Computed values

crystal  space group  theory  refractive index at long wavelengths  electronic permittivity  refractive index at 589 nm  Abbe number  onset of direct absorption at 1 per μm [eV]  calculated onset above band gap [eV]
potassium rhodium lead hydride KRhPbH$_6$  F-43m, #216  r2SCAN shifted to the HSE06 gap  2.28  5.21  2.41  13  3.06  0.24